Calculated properties

HSEsol run on Nb6CuPb in Pm-3, No. 200 (remark: doubtful: it includes the strain energy of another functional's geometry) finished: energy of mixing from Nb3Cu and Nb3Pb in the Pm-3n structure = 64.29 meV/atom